Relaxed structures from a DFT study of Ir(CH2CHCHCH2)Cp adsorbed on Ir(211) precovered with 1.6 (Cp) per nm²

They can include metastable forms and reference structures, such as a clean host or a free molecule. Learned potentials proposed many of the starting structures, and made any amorphous part.

A slab (C24H26Ir121), relaxed in rev-vdW-DF2 with the first 60 atoms held:
171
Lattice="13.643 0 0 -2.7286 13.3674 0 0 0 27.5" pbc="T T F"
Ir 6.822 0 6
Ir -0.273 1.337 6
Ir 6.276 2.674 6
Ir -0.819 4.01 6
Ir 5.73 5.347 6
Ir -1.364 6.684 6
Ir 5.184 8.02 6
Ir -1.91 9.357 6
Ir 4.639 10.694 6
Ir -2.456 12.031 6
Ir 2.183 0.446 6.788
Ir 8.732 1.782 6.788
Ir 1.637 3.119 6.788
Ir 8.186 4.456 6.788
Ir 1.091 5.792 6.788
Ir 7.64 7.129 6.788
Ir 0.546 8.466 6.788
Ir 7.094 9.803 6.788
Ir 0 11.139 6.788
Ir 6.549 12.476 6.788
Ir 11.187 0.891 7.575
Ir 4.093 2.228 7.575
Ir 10.642 3.565 7.575
Ir 3.547 4.901 7.575
Ir 10.096 6.238 7.575
Ir 3.002 7.575 7.575
Ir 9.55 8.912 7.575
Ir 2.456 10.248 7.575
Ir 9.004 11.585 7.575
Ir 1.91 12.922 7.575
Ir 0 0 8.363
Ir 6.549 1.337 8.363
Ir -0.546 2.674 8.363
Ir 6.003 4.01 8.363
Ir -1.091 5.347 8.363
Ir 5.457 6.684 8.363
Ir -1.637 8.02 8.363
Ir 4.912 9.357 8.363
Ir -2.183 10.694 8.363
Ir 4.366 12.031 8.363
Ir 9.004 0.446 9.151
Ir 1.91 1.782 9.151
Ir 8.459 3.119 9.151
Ir 1.364 4.456 9.151
Ir 7.913 5.792 9.151
Ir 0.819 7.129 9.151
Ir 7.367 8.466 9.151
Ir 0.273 9.803 9.151
Ir 6.822 11.139 9.151
Ir -0.273 12.476 9.151
Ir 4.366 0.891 9.938
Ir 10.914 2.228 9.938
Ir 3.82 3.565 9.938
Ir 10.369 4.901 9.938
Ir 3.274 6.238 9.938
Ir 9.823 7.575 9.938
Ir 2.729 8.912 9.938
Ir 9.277 10.248 9.938
Ir 2.183 11.585 9.938
Ir 8.732 12.922 9.938
Ir 13.342 1.333 10.712
Ir 6.247 2.663 10.709
Ir 12.796 4.012 10.711
Ir 5.702 5.351 10.72
Ir 12.255 6.685 10.719
Ir 5.163 8.019 10.722
Ir 11.711 9.352 10.723
Ir 4.615 10.683 10.73
Ir 11.164 12.015 10.718
Ir 4.068 13.36 10.719
Ir 2.156 0.434 11.453
Ir 8.699 1.764 11.47
Ir 1.611 3.118 11.452
Ir 8.155 4.453 11.455
Ir 1.067 5.797 11.459
Ir 7.614 7.14 11.478
Ir 0.53 8.47 11.476
Ir 7.08 9.796 11.478
Ir -0.018 11.121 11.473
Ir 6.524 12.469 11.476
Ir 11.198 0.886 12.292
Ir 4.086 2.256 12.289
Ir 10.646 3.555 12.266
Ir 3.551 4.907 12.275
Ir 10.104 6.256 12.273
Ir 3.011 7.579 12.327
Ir 9.552 8.912 12.283
Ir 2.46 10.241 12.292
Ir 9.017 11.584 12.314
Ir 1.921 12.904 12.281
Ir 6.538 1.334 13.115
Ir 13.087 2.672 13.104
Ir 6.003 4.004 13.089
Ir -1.092 5.347 13.141
Ir 5.459 6.69 13.107
Ir -1.637 8.021 13.122
Ir 4.914 9.357 13.136
Ir -2.176 10.688 13.128
Ir 4.364 12.028 13.117
Ir 10.911 13.359 13.085
Ir 8.99 0.455 13.817
Ir 1.883 1.779 13.769
Ir 8.421 3.127 13.774
Ir 1.312 4.429 13.752
Ir 7.891 5.75 13.755
Ir 0.787 7.092 13.764
Ir 6.788 11.142 13.763
Ir -0.318 12.505 13.754
Ir 7.308 8.458 13.919
Ir 0.206 9.791 13.891
Ir 4.26 0.863 14.488
Ir 10.271 4.871 14.483
Ir 10.836 2.267 14.588
Ir 3.785 3.507 14.639
Ir 3.227 6.188 14.567
Ir 9.744 7.506 14.556
Ir 2.634 8.879 14.572
Ir 9.205 10.242 14.556
Ir 2.078 11.608 14.571
Ir 8.698 12.924 14.583
H 6.867 0.509 15.724
H 13.528 0.532 15.889
H 13.059 2.578 15.997
C 7.524 8.495 16.099
C 0.342 9.829 16.062
H 6.142 4.498 16.172
C 10.013 13.207 16.229
C 12.008 2.734 16.292
C 5.06 4.567 16.28
C 4.326 5.852 16.368
C 8.6 7.486 16.382
C 1.435 8.847 16.363
H -0.664 9.619 16.448
C 8.181 9.814 16.39
C 0.956 11.162 16.368
H 5.319 11.552 16.409
C 7.572 0.377 16.545
Ir 9.837 0.603 16.501
H 6.524 8.317 16.517
H 10.472 12.249 16.498
H 11.864 3.784 16.584
C 2.871 4.023 16.643
C 2.932 5.51 16.593
C 9.585 9.609 16.647
C 4.209 3.496 16.727
H 8.366 6.477 16.724
H 4.817 6.764 16.713
H 1.201 7.837 16.698
C 9.846 8.16 16.65
C 2.654 9.552 16.674
H 7.62 10.678 16.747
C 2.352 10.996 16.679
H 0.353 12.007 16.702
H 1.976 3.47 16.927
C 5.434 12.492 16.949
H 4.52 2.53 17.121
H 2.225 6.117 17.162
H 10.702 7.716 17.161
H 3.499 9.129 17.222
H 10.236 10.315 17.165
H 2.95 11.719 17.233
C 11.863 0.393 17.275
C 11.502 1.781 17.297
C 7.97 1.383 17.489
H 7.683 2.431 17.462
C 6.174 12.717 18.143
H 11.156 2.201 18.247
H 9.055 13.203 18.216
C 8.797 0.746 18.469
H 6.739 11.972 18.7
H 9.262 1.233 19.323

A slab (C24H26Ir121), relaxed in rev-vdW-DF2 with the first 60 atoms held:
171
Lattice="13.643 0 0 -2.7286 13.3674 0 0 0 27.5" pbc="T T F"
Ir 6.822 0 6
Ir -0.273 1.337 6
Ir 6.276 2.674 6
Ir -0.819 4.01 6
Ir 5.73 5.347 6
Ir -1.364 6.684 6
Ir 5.184 8.02 6
Ir -1.91 9.357 6
Ir 4.639 10.694 6
Ir -2.456 12.031 6
Ir 2.183 0.446 6.788
Ir 8.732 1.782 6.788
Ir 1.637 3.119 6.788
Ir 8.186 4.456 6.788
Ir 1.091 5.792 6.788
Ir 7.64 7.129 6.788
Ir 0.546 8.466 6.788
Ir 7.094 9.803 6.788
Ir 0 11.139 6.788
Ir 6.549 12.476 6.788
Ir 11.187 0.891 7.575
Ir 4.093 2.228 7.575
Ir 10.642 3.565 7.575
Ir 3.547 4.901 7.575
Ir 10.096 6.238 7.575
Ir 3.002 7.575 7.575
Ir 9.55 8.912 7.575
Ir 2.456 10.248 7.575
Ir 9.004 11.585 7.575
Ir 1.91 12.922 7.575
Ir 0 0 8.363
Ir 6.549 1.337 8.363
Ir -0.546 2.674 8.363
Ir 6.003 4.01 8.363
Ir -1.091 5.347 8.363
Ir 5.457 6.684 8.363
Ir -1.637 8.02 8.363
Ir 4.912 9.357 8.363
Ir -2.183 10.694 8.363
Ir 4.366 12.031 8.363
Ir 9.004 0.446 9.151
Ir 1.91 1.782 9.151
Ir 8.459 3.119 9.151
Ir 1.364 4.456 9.151
Ir 7.913 5.792 9.151
Ir 0.819 7.129 9.151
Ir 7.367 8.466 9.151
Ir 0.273 9.803 9.151
Ir 6.822 11.139 9.151
Ir -0.273 12.476 9.151
Ir 4.366 0.891 9.938
Ir 10.914 2.228 9.938
Ir 3.82 3.565 9.938
Ir 10.369 4.901 9.938
Ir 3.274 6.238 9.938
Ir 9.823 7.575 9.938
Ir 2.729 8.912 9.938
Ir 9.277 10.248 9.938
Ir 2.183 11.585 9.938
Ir 8.732 12.922 9.938
Ir 6.795 -0.001 10.717
Ir 13.349 1.333 10.719
Ir 6.25 2.676 10.728
Ir 12.801 4.007 10.723
Ir 5.71 5.34 10.72
Ir 12.251 6.681 10.722
Ir 5.16 8.006 10.72
Ir 11.708 9.349 10.713
Ir 4.609 10.694 10.707
Ir 11.161 12.027 10.716
Ir 0.528 8.458 11.449
Ir 2.154 0.454 11.481
Ir 8.709 1.777 11.475
Ir 1.621 3.107 11.483
Ir 8.17 4.456 11.476
Ir 1.075 5.781 11.457
Ir 7.619 7.109 11.477
Ir 7.063 9.795 11.454
Ir -0.031 11.137 11.456
Ir 6.513 12.481 11.469
Ir 11.197 0.902 12.298
Ir 4.092 2.234 12.285
Ir 10.654 3.576 12.314
Ir 3.556 4.901 12.324
Ir 10.096 6.236 12.281
Ir 3.007 7.571 12.277
Ir 9.561 8.898 12.271
Ir 2.459 10.219 12.291
Ir 9.009 11.596 12.269
Ir 1.912 12.94 12.276
Ir 6.545 1.338 13.113
Ir 13.094 2.683 13.095
Ir 6.006 4.012 13.133
Ir -1.082 5.364 13.138
Ir 5.461 6.677 13.105
Ir -1.636 8.026 13.135
Ir 4.908 9.361 13.087
Ir 11.451 10.684 13.127
Ir 4.353 12.027 13.112
Ir 10.903 13.361 13.105
Ir 8.986 0.43 13.813
Ir 8.424 3.107 13.759
Ir 1.329 4.476 13.767
Ir 0.766 7.134 13.754
Ir 7.326 8.497 13.753
Ir 0.24 9.8 13.772
Ir 6.787 11.117 13.771
Ir -0.308 12.439 13.758
Ir 1.851 1.764 13.916
Ir 7.854 5.775 13.917
Ir 9.169 10.237 14.483
Ir 2.075 11.57 14.484
Ir 4.296 0.828 14.561
Ir 10.858 2.212 14.584
Ir 3.736 3.559 14.563
Ir 10.3 4.881 14.554
Ir 3.217 6.267 14.568
Ir 9.719 7.608 14.552
Ir 2.679 8.954 14.639
Ir 8.659 12.855 14.589
H 4.327 12.889 15.723
H 13.12 2.182 15.872
H 13.546 0.028 16
C 2.064 1.791 16.097
C 8.065 5.828 16.097
C 12.137 2.485 16.248
H 5.22 8.982 16.18
C 4.254 8.489 16.283
C 9.903 12.865 16.301
C 3.157 0.808 16.385
H 7.229 2.134 16.373
C 2.684 3.126 16.38
C 9.193 4.88 16.389
C 4.091 7.018 16.37
C 8.65 7.183 16.377
Ir 9.813 0.618 16.504
H 12.171 3.542 16.532
H 7.076 5.594 16.515
C 4.918 13.299 16.543
H 1.093 1.59 16.563
C 10.398 5.629 16.646
C 2.675 6.778 16.593
C 10.06 7.061 16.648
C 2.029 8.119 16.64
H 10.164 11.84 16.599
C 4.379 1.513 16.664
C 4.089 2.96 16.659
H 9.021 3.865 16.75
H 2.076 3.958 16.734
H 4.903 6.375 16.715
H 8.032 8.017 16.712
C 3.047 9.133 16.729
H 0.21 13.167 16.739
C 7.695 1.321 16.93
H 0.986 8.271 16.913
H 2.946 10.144 17.123
H 5.224 1.085 17.2
H 4.714 3.685 17.185
H 11.281 5.245 17.159
H 2.267 5.942 17.163
H 10.67 7.81 17.155
C 11.803 0.19 17.305
C 11.58 1.606 17.291
H 5.822 11.466 17.492
C 5.672 12.543 17.503
C 8.452 1.421 18.13
H 11.288 2.076 18.238
H 8.92 13.036 18.256
C 8.904 0.1 18.475
H 8.674 2.335 18.676
H 6.79 13.214 19.336

A slab (C24H26Ir121), relaxed in rev-vdW-DF2 with the first 60 atoms held:
171
Lattice="13.643 0 0 -2.7286 13.3674 0 0 0 27.5" pbc="T T F"
Ir 6.822 0 6
Ir -0.273 1.337 6
Ir 6.276 2.674 6
Ir -0.819 4.01 6
Ir 5.73 5.347 6
Ir -1.364 6.684 6
Ir 5.184 8.02 6
Ir -1.91 9.357 6
Ir 4.639 10.694 6
Ir -2.456 12.031 6
Ir 2.183 0.446 6.788
Ir 8.732 1.782 6.788
Ir 1.637 3.119 6.788
Ir 8.186 4.456 6.788
Ir 1.091 5.792 6.788
Ir 7.64 7.129 6.788
Ir 0.546 8.466 6.788
Ir 7.094 9.803 6.788
Ir 0 11.139 6.788
Ir 6.549 12.476 6.788
Ir 11.187 0.891 7.575
Ir 4.093 2.228 7.575
Ir 10.642 3.565 7.575
Ir 3.547 4.901 7.575
Ir 10.096 6.238 7.575
Ir 3.002 7.575 7.575
Ir 9.55 8.912 7.575
Ir 2.456 10.248 7.575
Ir 9.004 11.585 7.575
Ir 1.91 12.922 7.575
Ir 0 0 8.363
Ir 6.549 1.337 8.363
Ir -0.546 2.674 8.363
Ir 6.003 4.01 8.363
Ir -1.091 5.347 8.363
Ir 5.457 6.684 8.363
Ir -1.637 8.02 8.363
Ir 4.912 9.357 8.363
Ir -2.183 10.694 8.363
Ir 4.366 12.031 8.363
Ir 9.004 0.446 9.151
Ir 1.91 1.782 9.151
Ir 8.459 3.119 9.151
Ir 1.364 4.456 9.151
Ir 7.913 5.792 9.151
Ir 0.819 7.129 9.151
Ir 7.367 8.466 9.151
Ir 0.273 9.803 9.151
Ir 6.822 11.139 9.151
Ir -0.273 12.476 9.151
Ir 4.366 0.891 9.938
Ir 10.914 2.228 9.938
Ir 3.82 3.565 9.938
Ir 10.369 4.901 9.938
Ir 3.274 6.238 9.938
Ir 9.823 7.575 9.938
Ir 2.729 8.912 9.938
Ir 9.277 10.248 9.938
Ir 2.183 11.585 9.938
Ir 8.732 12.922 9.938
Ir 6.795 -0.001 10.717
Ir 13.349 1.333 10.719
Ir 6.25 2.676 10.727
Ir 12.801 4.007 10.723
Ir 5.71 5.34 10.72
Ir 12.251 6.681 10.722
Ir 5.16 8.006 10.72
Ir 11.708 9.349 10.713
Ir 4.609 10.694 10.706
Ir 11.161 12.027 10.716
Ir 0.528 8.458 11.448
Ir 2.154 0.454 11.481
Ir 8.709 1.777 11.475
Ir 1.621 3.107 11.483
Ir 8.17 4.456 11.476
Ir 1.075 5.781 11.457
Ir 7.62 7.108 11.477
Ir 7.063 9.795 11.453
Ir -0.031 11.137 11.456
Ir 6.513 12.481 11.469
Ir 11.197 0.902 12.298
Ir 4.092 2.234 12.285
Ir 10.654 3.576 12.314
Ir 3.555 4.901 12.324
Ir 10.096 6.236 12.281
Ir 3.007 7.571 12.278
Ir 9.561 8.898 12.271
Ir 2.459 10.218 12.29
Ir 9.009 11.596 12.268
Ir 1.912 12.94 12.276
Ir 6.545 1.339 13.112
Ir 13.093 2.683 13.095
Ir 6.006 4.012 13.133
Ir -1.082 5.364 13.138
Ir 5.461 6.677 13.105
Ir -1.636 8.026 13.135
Ir 4.909 9.361 13.086
Ir 11.451 10.684 13.127
Ir 4.353 12.027 13.112
Ir 10.903 13.361 13.105
Ir 8.985 0.43 13.814
Ir 8.424 3.107 13.76
Ir 1.329 4.475 13.767
Ir 0.766 7.134 13.754
Ir 7.327 8.497 13.752
Ir 0.241 9.8 13.772
Ir 6.787 11.117 13.771
Ir -0.307 12.439 13.758
Ir 1.851 1.764 13.917
Ir 7.854 5.774 13.917
Ir 9.169 10.237 14.483
Ir 2.075 11.57 14.484
Ir 4.297 0.829 14.56
Ir 10.858 2.212 14.584
Ir 3.736 3.559 14.563
Ir 10.3 4.881 14.554
Ir 3.215 6.267 14.568
Ir 9.719 7.608 14.552
Ir 2.68 8.955 14.639
Ir 8.66 12.854 14.589
H 4.308 12.948 15.704
H 13.12 2.177 15.871
H 13.547 0.029 15.998
C 2.066 1.791 16.098
C 8.065 5.83 16.097
C 12.138 2.483 16.248
H 5.231 8.957 16.185
C 4.262 8.472 16.29
C 9.905 12.864 16.3
C 3.16 0.809 16.385
H 7.253 2.173 16.42
C 2.686 3.127 16.38
C 9.194 4.881 16.39
C 4.085 7.003 16.377
C 8.65 7.184 16.377
Ir 9.814 0.615 16.503
H 12.174 3.54 16.533
H 7.076 5.597 16.515
C 4.91 13.328 16.529
H 1.096 1.59 16.565
C 10.398 5.63 16.646
C 2.666 6.777 16.591
C 10.061 7.063 16.648
C 2.031 8.123 16.638
H 10.167 11.839 16.598
C 4.382 1.515 16.663
C 4.092 2.961 16.658
H 2.078 3.959 16.735
H 4.89 6.353 16.726
H 8.033 8.018 16.712
C 3.059 9.128 16.729
H 0.214 13.168 16.74
H 9.021 3.867 16.752
H 0.989 8.285 16.91
C 7.709 1.339 16.952
H 2.967 10.14 17.122
H 5.228 1.087 17.198
H 4.716 3.686 17.184
H 11.282 5.247 17.158
H 2.246 5.944 17.157
H 10.671 7.811 17.155
C 11.806 0.188 17.305
C 11.582 1.604 17.292
H 5.787 11.458 17.426
C 5.655 12.536 17.467
C 8.471 1.394 18.153
H 11.289 2.073 18.238
H 8.922 13.033 18.255
C 8.901 0.057 18.463
H 8.71 2.29 18.721
H 6.784 13.139 19.315

A slab (C24H26Ir121), relaxed in rev-vdW-DF2 with the first 60 atoms held:
171
Lattice="13.643 0 0 -2.7286 13.3674 0 0 0 27.5" pbc="T T F"
Ir 6.822 0 6
Ir -0.273 1.337 6
Ir 6.276 2.674 6
Ir -0.819 4.01 6
Ir 5.73 5.347 6
Ir -1.364 6.684 6
Ir 5.184 8.02 6
Ir -1.91 9.357 6
Ir 4.639 10.694 6
Ir -2.456 12.031 6
Ir 2.183 0.446 6.788
Ir 8.732 1.782 6.788
Ir 1.637 3.119 6.788
Ir 8.186 4.456 6.788
Ir 1.091 5.792 6.788
Ir 7.64 7.129 6.788
Ir 0.546 8.466 6.788
Ir 7.094 9.803 6.788
Ir 0 11.139 6.788
Ir 6.549 12.476 6.788
Ir 11.187 0.891 7.575
Ir 4.093 2.228 7.575
Ir 10.642 3.565 7.575
Ir 3.547 4.901 7.575
Ir 10.096 6.238 7.575
Ir 3.002 7.575 7.575
Ir 9.55 8.912 7.575
Ir 2.456 10.248 7.575
Ir 9.004 11.585 7.575
Ir 1.91 12.922 7.575
Ir 0 0 8.363
Ir 6.549 1.337 8.363
Ir -0.546 2.674 8.363
Ir 6.003 4.01 8.363
Ir -1.091 5.347 8.363
Ir 5.457 6.684 8.363
Ir -1.637 8.02 8.363
Ir 4.912 9.357 8.363
Ir -2.183 10.694 8.363
Ir 4.366 12.031 8.363
Ir 9.004 0.446 9.151
Ir 1.91 1.782 9.151
Ir 8.459 3.119 9.151
Ir 1.364 4.456 9.151
Ir 7.913 5.792 9.151
Ir 0.819 7.129 9.151
Ir 7.367 8.466 9.151
Ir 0.273 9.803 9.151
Ir 6.822 11.139 9.151
Ir -0.273 12.476 9.151
Ir 4.366 0.891 9.938
Ir 10.914 2.228 9.938
Ir 3.82 3.565 9.938
Ir 10.369 4.901 9.938
Ir 3.274 6.238 9.938
Ir 9.823 7.575 9.938
Ir 2.729 8.912 9.938
Ir 9.277 10.248 9.938
Ir 2.183 11.585 9.938
Ir 8.732 12.922 9.938
Ir 6.799 0.002 10.74
Ir 13.362 1.333 10.688
Ir 6.248 2.674 10.735
Ir 12.802 3.995 10.716
Ir 5.708 5.333 10.714
Ir 12.255 6.685 10.704
Ir 5.156 8.012 10.707
Ir 11.706 9.348 10.702
Ir 4.614 10.7 10.717
Ir 11.155 12.024 10.709
Ir 7.064 9.801 11.449
Ir -0.024 11.137 11.448
Ir 2.152 0.438 11.46
Ir 8.694 1.772 11.475
Ir 1.61 3.11 11.492
Ir 8.153 4.444 11.463
Ir 1.069 5.774 11.469
Ir 7.606 7.118 11.457
Ir 0.527 8.463 11.453
Ir 6.513 12.483 11.474
Ir 11.189 0.889 12.298
Ir 4.083 2.267 12.322
Ir 10.629 3.575 12.269
Ir 3.545 4.919 12.348
Ir 10.093 6.234 12.255
Ir 3.015 7.567 12.283
Ir 9.553 8.899 12.293
Ir 2.474 10.237 12.28
Ir 9.004 11.572 12.29
Ir 1.929 12.938 12.253
Ir 10.889 13.352 13.048
Ir 13.092 2.666 13.138
Ir 6.001 4.02 13.141
Ir -1.083 5.369 13.088
Ir 5.468 6.677 13.098
Ir -1.63 8.02 13.109
Ir 4.931 9.351 13.084
Ir -2.178 10.676 13.087
Ir 6.541 1.366 13.312
Ir 4.373 12.011 13.309
Ir 6.82 11.086 13.745
Ir 9.018 0.47 13.822
Ir 1.835 1.702 13.837
Ir 8.474 3.156 13.787
Ir 1.311 4.52 13.798
Ir 7.883 5.791 13.779
Ir 0.771 7.161 13.757
Ir 7.37 8.444 13.776
Ir 0.229 9.792 13.778
Ir -0.337 12.443 13.769
Ir 4.22 0.811 14.512
Ir 10.897 2.235 14.526
Ir 9.772 7.549 14.509
Ir 2.693 8.931 14.541
Ir 2.016 11.576 14.5
Ir 10.345 4.875 14.612
Ir 3.229 6.261 14.645
Ir 9.243 10.184 14.586
Ir 8.68 12.901 14.609
Ir 3.578 3.505 14.673
Ir -0.787 4.021 15.403
C 6.772 1.188 15.516
C 4.588 12.253 15.501
C 7.947 0.252 15.596
H 0.101 1.01 15.741
C 1.054 1.536 15.795
H 6.91 2.207 15.901
H 5.189 11.409 15.866
C 3.193 12.355 16.045
C 5.583 0.451 16.059
H 5.662 7.503 16.136
C 10.895 6.079 16.327
H -0.613 6.852 16.315
C 4.584 7.545 16.284
H 1.761 0.917 16.38
C 0.897 2.906 16.376
C 3.807 8.786 16.354
H -2.109 12.094 16.412
H 8.603 0.428 16.468
C 2.228 3.617 16.481
C 12.373 6.004 16.515
C 10.477 11.85 16.509
H 10.363 7.017 16.614
C 2.426 8.403 16.603
H 4.267 9.734 16.631
C 9.956 10.517 16.604
C 8.508 10.618 16.586
C 8.168 12.069 16.593
C 9.412 12.807 16.641
C 3.775 6.444 16.706
C 2.415 6.925 16.685
C 3.472 2.966 16.758
H 2.145 4.643 16.82
C 10.378 4.774 16.758
H 3.455 1.891 16.943
H 10.551 9.661 16.919
H 12.27 0.448 17.032
H 5.143 0.839 16.99
H 7.831 9.858 16.978
H 2.959 11.778 16.956
H 7.227 12.438 16.998
H 4.151 5.513 17.12
H 1.551 6.377 17.054
H 1.684 9.016 17.116
H 9.383 4.63 17.185
H 4.242 3.492 17.335
C 11.55 4.006 17.26
H 0.495 2.818 17.41
C -0.955 4.891 17.352
H 11.446 3.08 17.825
H -0.079 4.77 17.988

A slab (C24H26Ir121), relaxed in rev-vdW-DF2 with the first 60 atoms held:
171
Lattice="13.643 0 0 -2.7286 13.3674 0 0 0 27.5" pbc="T T F"
Ir 6.822 0 6
Ir -0.273 1.337 6
Ir 6.276 2.674 6
Ir -0.819 4.01 6
Ir 5.73 5.347 6
Ir -1.364 6.684 6
Ir 5.184 8.02 6
Ir -1.91 9.357 6
Ir 4.639 10.694 6
Ir -2.456 12.031 6
Ir 2.183 0.446 6.788
Ir 8.732 1.782 6.788
Ir 1.637 3.119 6.788
Ir 8.186 4.456 6.788
Ir 1.091 5.792 6.788
Ir 7.64 7.129 6.788
Ir 0.546 8.466 6.788
Ir 7.094 9.803 6.788
Ir 0 11.139 6.788
Ir 6.549 12.476 6.788
Ir 11.187 0.891 7.575
Ir 4.093 2.228 7.575
Ir 10.642 3.565 7.575
Ir 3.547 4.901 7.575
Ir 10.096 6.238 7.575
Ir 3.002 7.575 7.575
Ir 9.55 8.912 7.575
Ir 2.456 10.248 7.575
Ir 9.004 11.585 7.575
Ir 1.91 12.922 7.575
Ir 0 0 8.363
Ir 6.549 1.337 8.363
Ir -0.546 2.674 8.363
Ir 6.003 4.01 8.363
Ir -1.091 5.347 8.363
Ir 5.457 6.684 8.363
Ir -1.637 8.02 8.363
Ir 4.912 9.357 8.363
Ir -2.183 10.694 8.363
Ir 4.366 12.031 8.363
Ir 9.004 0.446 9.151
Ir 1.91 1.782 9.151
Ir 8.459 3.119 9.151
Ir 1.364 4.456 9.151
Ir 7.913 5.792 9.151
Ir 0.819 7.129 9.151
Ir 7.367 8.466 9.151
Ir 0.273 9.803 9.151
Ir 6.822 11.139 9.151
Ir -0.273 12.476 9.151
Ir 4.366 0.891 9.938
Ir 10.914 2.228 9.938
Ir 3.82 3.565 9.938
Ir 10.369 4.901 9.938
Ir 3.274 6.238 9.938
Ir 9.823 7.575 9.938
Ir 2.729 8.912 9.938
Ir 9.277 10.248 9.938
Ir 2.183 11.585 9.938
Ir 8.732 12.922 9.938
Ir 13.347 1.329 10.709
Ir 6.247 2.664 10.715
Ir 12.797 4.007 10.712
Ir 5.704 5.351 10.719
Ir 12.251 6.685 10.727
Ir 5.163 8.021 10.721
Ir 11.708 9.353 10.727
Ir 4.613 10.684 10.73
Ir 11.165 12.018 10.723
Ir 4.068 13.364 10.716
Ir 1.618 3.117 11.448
Ir 2.151 0.433 11.458
Ir 8.7 1.775 11.465
Ir 8.162 4.456 11.462
Ir 1.067 5.797 11.46
Ir 7.621 7.135 11.482
Ir 0.526 8.471 11.477
Ir 7.08 9.793 11.473
Ir -0.019 11.123 11.476
Ir 6.522 12.467 11.467
Ir 11.199 0.882 12.263
Ir 4.085 2.256 12.29
Ir 10.641 3.56 12.281
Ir 3.553 4.908 12.275
Ir 10.108 6.23 12.329
Ir 3.013 7.577 12.327
Ir 9.552 8.902 12.288
Ir 2.456 10.241 12.289
Ir 9.016 11.577 12.292
Ir 1.921 12.907 12.281
Ir 6.55 1.339 13.134
Ir -0.538 2.662 13.09
Ir 6.002 4.01 13.098
Ir -1.08 5.342 13.113
Ir 5.458 6.696 13.104
Ir -1.635 8.018 13.129
Ir 4.913 9.365 13.138
Ir -2.18 10.688 13.125
Ir 4.36 12.033 13.116
Ir 10.889 13.355 13.138
Ir 6.782 11.147 13.749
Ir 8.967 0.45 13.802
Ir 1.883 1.778 13.772
Ir 8.411 3.143 13.768
Ir 1.319 4.426 13.751
Ir 7.885 5.759 13.768
Ir 0.793 7.092 13.765
Ir -0.322 12.505 13.758
Ir 7.299 8.469 13.916
Ir 0.207 9.791 13.894
Ir 4.264 0.864 14.489
Ir 10.854 2.213 14.521
Ir 3.785 3.505 14.641
Ir 10.359 4.871 14.596
Ir 3.229 6.188 14.568
Ir 9.732 7.547 14.56
Ir 2.637 8.88 14.57
Ir 9.201 10.275 14.554
Ir 2.08 11.609 14.568
Ir 8.628 12.926 14.563
H 6.795 0.432 15.991
H 13.011 2.64 15.977
C 7.507 8.552 16.095
C 0.353 9.834 16.066
C 11.95 2.763 16.242
H 6.147 4.497 16.174
C 11.565 4.189 16.337
C 5.065 4.567 16.282
H 12.4 4.902 16.335
Ir 9.754 0.676 16.361
C 4.33 5.851 16.369
C 8.581 7.547 16.377
C 1.444 8.849 16.364
C 8.162 9.87 16.385
C 0.973 11.166 16.371
H 5.469 11.546 16.442
H 6.506 8.374 16.511
H -0.652 9.628 16.455
C 2.876 4.021 16.647
C 2.936 5.509 16.595
C 4.215 3.496 16.729
C 10.28 4.663 16.743
H 8.338 6.539 16.713
H 4.821 6.764 16.713
H 1.21 7.84 16.701
C 9.828 8.223 16.651
C 2.667 9.55 16.671
C 9.563 9.673 16.653
H 7.602 10.737 16.726
C 2.369 10.995 16.676
H 0.372 12.011 16.71
C 7.564 0.313 16.755
H 1.983 3.468 16.933
H 9.518 3.938 17.048
C 5.586 12.473 17.003
H 4.526 2.53 17.123
C 11.435 1.759 17.212
H 2.231 6.116 17.166
H 10.685 7.787 17.166
H 3.513 9.126 17.215
H 10.211 10.393 17.154
H 2.976 11.716 17.223
H 10.228 5.628 17.251
H 12.196 1.006 17.458
C 7.982 1.302 17.698
H 7.608 2.321 17.768
H 11.056 2.234 18.127
C 6.472 12.718 18.104
C 9.006 0.714 18.501
H 7.157 12.01 18.562
H 9.553 1.215 19.295
